We ran PBEsol on an isolated sheet of Ta2Se3S and found that its average nearest-neighbour interatomic distance is 2.513 Å, its height difference Δz between the highest and lowest atoms is 3.480 Å, its a-axis length is 6.767 Å, its unit-cell parameter b is 11.78 Å, its average nearest-neighbor distance around S (CN = 3) is 2.443 Å and its average nearest-neighbor distance around Se (CN = 3) is 2.594 Å.
When the (010) surface plane of orthorhombic FeTe2 (18.8 Å slab) is calculated with PBE (remark: doubtful), the average nearest-neighbour interatomic distance is 2.524 Å, the height difference between the highest and lowest nuclei in the film is 17.59 Å and the smallest interatomic separation is 2.427 Å.
We ran r2SCAN on the (11-20) surface plane of AlGaInAs3 (P3m1, #156) (8.2 Å slab) and found that its average nearest-neighbour interatomic distance is 2.467 Å, its height difference between the highest and lowest nuclei in the film is 7.077 Å and its smallest interatomic separation is 2.419 Å.
When the (100) surface plane of tetragonal WO3 (P4/ncc, #130) (5.3 Å slab) is calculated with PBEsol, the average nearest-neighbour interatomic distance is 1.758 Å, the height difference between the highest and lowest nuclei in the film is 4.842 Å and the smallest interatomic separation is 1.698 Å.
When a sheet of FeSe (P4/nmm) (4 layers) is calculated with rev-vdW-DF2 (remark: doubtful), the average nearest-neighbour interatomic distance is 2.300 Å, the height difference Δz between the highest and lowest atoms is 19.32 Å and the mean layer spacing is 5.504 Å.
We ran PBEsol on the (001) surface plane of FeSb2 (Pnnm, #58) (7.8 Å slab) (remark: doubtful) and found that its average nearest-neighbour interatomic distance is 2.463 Å, its height difference between the highest and lowest nuclei in the film is 6.175 Å and its smallest interatomic separation is 2.431 Å.
We ran PBE+D3(BJ) on an isolated sheet of TaBiS4 (Cm, #8) (1L) and found that its average nearest-neighbour interatomic distance is 2.491 Å, its height difference Δz between the highest and lowest atoms is 3.257 Å, its a-axis length is 3.503 Å and its unit-cell parameter b is 6.545 Å.
We ran PBE on the (110) surface plane of BiPtHf (I4mm, #107) (12.1 Å slab) and found that its average nearest-neighbour interatomic distance is 2.827 Å, its height difference between the highest and lowest nuclei in the film is 9.873 Å and its smallest interatomic separation is 2.594 Å.
When an isolated sheet of NbYSe4 (P2/m, #10) (2-layer-thick film) is calculated with PBE+D3(BJ), the average nearest-neighbour interatomic distance is 2.626 Å, the height difference Δz between the highest and lowest atoms is 9.180 Å and the mean layer spacing is 5.940 Å.
We ran r2SCAN on the (10-10) surface plane of wurtzite AlP (16.7 Å slab) and found that its average nearest-neighbour interatomic distance is 2.339 Å, its height difference between the highest and lowest nuclei in the film is 14.87 Å and its smallest interatomic separation is 2.244 Å.
We ran PBEsol on the (001) surface plane of orthorhombic InS (5.9 Å slab) and found that its average nearest-neighbour interatomic distance is 2.429 Å, its height difference between the highest and lowest nuclei in the film is 4.126 Å and its smallest interatomic separation is 2.355 Å.
When an isolated sheet of 4H-SnSe2 (P6_3mc, #186) (1L) is calculated with PBE+D3(BJ), the average nearest-neighbour interatomic distance is 2.728 Å, the height difference Δz between the highest and lowest atoms is 3.202 Å and the a-axis length is 3.826 Å.
When the (100) surface plane of AlPO4 (I-4, #82) (7.6 Å slab) is calculated with PBEsol, the average nearest-neighbour interatomic distance is 1.582 Å, the height difference between the highest and lowest nuclei in the film is 6.770 Å and the smallest interatomic separation is 1.460 Å.
We ran PBEsol on the (11-20) surface of In2CTe (R3m) (5.9 Å film) and found that its average nearest-neighbour interatomic distance is 2.323 Å, its height difference between the highest and lowest nuclei in the film is 4.723 Å and its smallest interatomic separation is 2.113 Å.
When the (100) surface of BaFe2PAs (I4mm) (3.8 Å film) is calculated with PBEsol, the average nearest-neighbour interatomic distance is 2.420 Å, the height difference between the highest and lowest nuclei in the film is 3.953 Å and the smallest interatomic separation is 2.168 Å.
We ran PBEsol on the (11-20) surface of HgCd2ZnO4 (P3m1) (5.2 Å film) and found that its average nearest-neighbour interatomic distance is 1.999 Å, its height difference between the highest and lowest nuclei in the film is 3.565 Å and its smallest interatomic separation is 1.833 Å.
When the (110) surface of WMoGeSi3 (P4mm) (6.8 Å film) is calculated with PBEsol, the average nearest-neighbour interatomic distance is 2.538 Å, the height difference between the highest and lowest nuclei in the film is 4.988 Å and the smallest interatomic separation is 2.492 Å.
When an isolated sheet of Sb2Te3 (R-3m, #166) (1L) is calculated with PBE+D3(BJ), the average nearest-neighbour interatomic distance is 3.024 Å, the height difference Δz between the highest and lowest atoms is 7.406 Å and the a-axis length is 4.239 Å.
We ran PBEsol on the (11-20) surface plane of AlInNSb (P3m1, #156) (7.8 Å slab) and found that its average nearest-neighbour interatomic distance is 2.106 Å, its height difference between the highest and lowest nuclei in the film is 7.400 Å and its smallest interatomic separation is 1.799 Å.
We ran PBE on the (11-20) surface plane of ZnCdO2 (P3m1, #156) (3.4 Å slab) and found that its average nearest-neighbour interatomic distance is 1.946 Å, its height difference between the highest and lowest nuclei in the film is 1.760 Å and its smallest interatomic separation is 1.890 Å.
When the (110) surface plane of double perovskite InAgCs2F6 (Fm-3m, #225) (12.7 Å slab) is calculated with PBEsol, the average nearest-neighbour interatomic distance is 2.304 Å, the height difference between the highest and lowest nuclei in the film is 12.12 Å and the smallest interatomic separation is 2.019 Å.
We ran PBE+D3(BJ) on an isolated sheet of VTiP2S6 (C2, #5) (1L) (remark: doubtful) and found that its average nearest-neighbour interatomic distance is 2.141 Å, its height difference Δz between the highest and lowest atoms is 3.159 Å and its a-axis length is 5.836 Å.
When the (010) surface plane of Sc2InBN4 (Cm, #8) (5.2 Å slab) is calculated with PBEsol, the average nearest-neighbour interatomic distance is 1.781 Å, the height difference between the highest and lowest nuclei in the film is 3.545 Å and the smallest interatomic separation is 1.458 Å.
When the (100) surface plane of Mo2W2Nb (C2/m, #12) (13.1 Å slab) is calculated with PBE, the average nearest-neighbour interatomic distance is 2.667 Å, the height difference between the highest and lowest nuclei in the film is 11.43 Å and the smallest interatomic separation is 2.600 Å.